DFT results

Calculations on Na2Pb3Se5 [C2/m] with DFT-r2SCAN yield an enthalpy of formation of -0.75 eV per atom.